Formula	Space group	Functional	Result
C7H7NS5	P2_1/c, no. 14	r2SCAN+rVV10	closest C–H contact distance 1.09 Å; closest C–N contact distance 1.15 Å; shortest C–C bond length 1.37 Å; closest C–S contact distance 1.65 Å
Rb3La2ScTe6	C2/m, no. 12	r2SCAN+rVV10	E_hull 19 meV/atom; energy of cohesion 4.15 eV atom⁻¹; density ρ 4.87 g cm⁻³; heat of formation with spin-orbit effects included -1.629 eV atom⁻¹
NbFeRhPt	Pmmm	r²SCAN	avg. Im ε_inter for λ from 800 to 2500 nm 25
LaAu2Ge	P6_3/mmc, no. 194	r²SCAN	volume per atom 22.6 Å3/atom
NbAlB	Cmcm, no. 63	r²SCAN	Bader volume averaged over Nb sites 14.6 Å^3; Bader volume averaged over Al sites 13.2 Å^3; Bader volume averaged over B sites 10.1 Å^3
Y3Pd3In2Sn	Amm2	r²SCAN	intraband plasma frequency 3.57 eV; Fermi velocity v_F (rms) 4.54 ×10⁵ m/s; ρ·λ 19.4 ×10⁻¹⁶ Ω m²; ω_p,min 2.54 eV; maximum Drude plasma frequency 4.86 eV; ρλ along the most favorable axis 11.0 ×10⁻¹⁶ Ω m²
C9H7FO	P-1	r2SCAN+rVV10 shifted to the HSE06 gap	refractive index n for 589 nm light polarised at 49° to the c axis 1.50; n (λ = 589 nm, E at 18° to a) 1.90; refractive index at 589 nm for light polarized at 38° to b 1.93
VAsP	C2/m, no. 12	r²SCAN	n(V 3d) per atom summed over filled states 4.0; barycentre of the filled part of the V 3d band referenced to the Fermi energy -2.09 eV; n(As 4s) per atom summed over filled states 1.7; barycentre of the filled part of the As 4s band referenced to the Fermi energy -11.12 eV; n(As 4p) per atom summed over filled states 3.5; barycentre of the filled part of the As 4p band referenced to the Fermi energy -3.68 eV